First-principles data

formula & space group & theory & result \\
\hline
HfMnIr2 & Fm-3m & AM05 & volume per atom 15.3 Å³ per atom \\
SnSeO & P31 & r2SCAN & orientationally averaged effective hole mass (harmonic average) 1.368 m₀ \\